compound  space group  theory  3p-projected electron count per Al site in the occupied bands  occupied Al 3p band centre relative to EF [eV]
AlGa₂Ni₉  P4/mmm, no. 123  DFT-r2SCAN  2.4  -4.34